According to PBEsol, Se substituting for As (site 1 of 2) in Al3PAsSb (space group P3m1) (1 in 8) (remark: doubtful) has an energy of substitution of 0.16 eV.
According to r²SCAN+D3(BJ)-ATM+SOC, a Bi_Te center in RhGeTe (space group Pbca, No. 61) (substituted fraction x = 1/8) has an energy of substitution of 1.08 eV.